Calculated properties

Task: estimate the DFT (r2SCAN) result for Pb2ZnSnS4 in Pmm2.
Answer: volume per atom 24.3 Å³ per atom

Q: What does DFT (r2SCAN) give for Ge2Si in I4/mcm?
A: The volume per atom is 17.7 Å³ per atom.

Q: What does DFT (PBEsol) give for VW in Cmme?
A: The volume per atom is 14.4 Å³ per atom.

Task: estimate the DFT (r2SCAN) result for K2Li2ThO4 in C2/m.
Answer: volume per atom 15.9 Å³ per atom